Mg4RhPd3 (space group Im-3m) by phonons alone in r2SCAN, at 300 K → mean free path of conduction electrons at 300 K with the r2SCAN meta-GGA 41.4 nm
Sc3Ru3SiAs2 (space group P-62m) by phonons alone in r2SCAN, at 300 K → mean free path of conduction electrons at 300 K with the r2SCAN meta-GGA 9.5 nm
Ca2MgPd2 (space group Immm) by phonons alone in r2SCAN, at 300 K → mean free path of conduction electrons at 300 K with the r2SCAN meta-GGA 21.0 nm
Hf2SnB2 (space group P-6m2) by phonons alone in r2SCAN, at 300 K → mean free path of conduction electrons at 300 K with the r2SCAN meta-GGA 21.5 nm